DFT results

ScHfIrPd [F-43m], (110) surface, 6.9 Å film; r²SCAN+SOC (remark: doubtful: it includes the strain energy of another functional's geometry); surface energy: 1.57 J/m2
intermetallic RuNi₂Cu₂ [R-3m, No. 166], (11-20) facet, 5.1 Å film; GGA-PBEsol; surface energy: 2.52 J/m2